Crystal	Case	Theory	Remark	Quadrupole coupling eQVzz/h of ⁹¹Zr [MHz]
monoclinic O<sub>2</sub>Zr	H–F complex (H<sub>i</sub>–F<sub>i</sub>), charge -1, spin 1/2, about C1 symmetry, nucleus: Zr with 7 O at 2.06 to 2.28 Å, 3.34 Å from the atom with the most spin	DD-PBE0 on HSE06 geometries	not checked against measurements; this charge is never the stable one	-21.0